DFT results

HgMg<sub>4</sub>S<sub>2</sub>Se<sub>3</sub> (R3m, rhombohedral) ([11-20], [0001] shear strain component = +1.2%) was studied in PET-MAD-S 1.6+D3(BJ) (machine-learned potential), where its energy difference ΔE with respect to the unstrained lattice equals 0.239 meV atom⁻¹ and its shearing stress (τ) equals 0.222 GPa. Ga<sub>2</sub>In<sub>2</sub>Se<sub>3</sub>Te (Cm, monoclinic) (+2% biaxial strain in (100), no Poisson relaxation) was studied in SevenNet-0+D3(BJ) (machine-learned potential), where its energy difference ΔE with respect to the unstrained lattice equals 5.992 meV atom⁻¹ and its average in-plane stress (tensile positive) equals 1.593 GPa. Within PBEsol, KCaI2Br (P1) (+3% biaxial strain in the (001) plane, other dimensions held) is found to have an energy difference ΔE with respect to the unstrained lattice of 7.701 meV atom⁻¹ and an average in-plane stress (tensile positive) of 0.950 GPa. F<sub>8</sub>MgY<sub>2</sub> (C2/m, monoclinic) (uniaxially strained by +1.5% along [010]) was studied in PBEsol, where its energy difference ΔE with respect to the unstrained lattice equals 1.595 meV atom⁻¹ and its longitudinal stress in uniaxial tension (+) or compression (−) equals 2.638 GPa. Within BEEF-vdW, Ag<sub>2</sub>As<sub>2</sub>BaCa (P-3m1, trigonal) (+2% biaxial strain in (11-20), no Poisson relaxation) is found to have an energy difference ΔE with respect to the unstrained lattice of 6.034 meV atom⁻¹ and an average in-plane stress (tensile positive) of 1.824 GPa. wurtzite CdSe (uniaxially strained by +1.5% along [11-20]) was studied in r2SCAN, where its energy difference ΔE with respect to the unstrained lattice equals 0.838 meV atom⁻¹ and its longitudinal stress in uniaxial tension (+) or compression (−) equals 0.618 GPa. Within PET-OMAD-S+D3(BJ) (machine-learned potential), Al<sub>2</sub>Te<sub>5</sub> (Cmc2<sub>1</sub>, orthorhombic) (+2% biaxial strain in (001), no Poisson relaxation) is found to have an energy difference ΔE with respect to the unstrained lattice of 5.006 meV atom⁻¹ and an average in-plane stress (tensile positive) of 1.297 GPa. Within BEEF-vdW, MgZn2SSe2 (I-4m2) (+3% biaxial strain in the (100) plane) is found to have an energy difference ΔE with respect to the unstrained lattice of 13.16 meV atom⁻¹ and an average in-plane stress (tensile positive) of 2.947 GPa. Within TPSS, Al<sub>4</sub>AsSb<sub>3</sub> (P-4m2, tetragonal) (uniaxially strained by -1% along [100]) is found to have an energy difference ΔE with respect to the unstrained lattice of 0.765 meV atom⁻¹ and a longitudinal stress in uniaxial tension (+) or compression (−) of -0.857 GPa. Within PET-OMAD-S (machine-learned potential), Cu2HgSiSe4 (I-42m) (-4.5% biaxial strain in the (001) plane) is found to have an energy difference ΔE with respect to the unstrained lattice of 21.43 meV atom⁻¹ and an average in-plane stress (tensile positive) of -3.567 GPa. ScNiAs (F-43m) (-1.5% biaxial strain in the (001) plane) was studied in AM05, where its energy difference ΔE with respect to the unstrained lattice equals 5.781 meV atom⁻¹ and its average in-plane stress (tensile positive) equals -3.932 GPa. Within PET-MAD-S 1.6 (machine-learned potential), Zr2Mo3Ir (R-3m) (+4.5% shear strain between [11-20] and [1-100]) is found to have an energy difference ΔE with respect to the unstrained lattice of 7.165 meV atom⁻¹ and a shearing stress (τ) of 2.925 GPa. Br<sub>6</sub>PbRbTl (P312, trigonal) (+0.75% isotropic strain within the (11-20) plane) was studied in r2SCAN+rVV10, where its energy difference ΔE with respect to the unstrained lattice equals 0.119 meV atom⁻¹ and its average in-plane stress (tensile positive) equals 0.065 GPa. zinc blende AlN (-1.5% isotropic strain within the (001) plane) was studied in PET-OMat-S (machine-learned potential), where its energy difference ΔE with respect to the unstrained lattice equals 4.450 meV atom⁻¹ and its average in-plane stress (tensile positive) equals -4.597 GPa. Within PBEsol, Ba<sub>3</sub>Lu<sub>4</sub>O<sub>9</sub> (R32, rhombohedral) (-1% isotropic strain within the (0001) plane) is found to have an energy difference ΔE with respect to the unstrained lattice of 2.573 meV atom⁻¹ and an average in-plane stress (tensile positive) of -2.676 GPa. Within SOGGA, HfK<sub>2</sub>Se<sub>4</sub>Sn (P2/m, monoclinic) ([100], [010] shear strain component = +3.38%) is found to have an energy difference ΔE with respect to the unstrained lattice of 3.036 meV atom⁻¹ and a shearing stress (τ) of 1.064 GPa.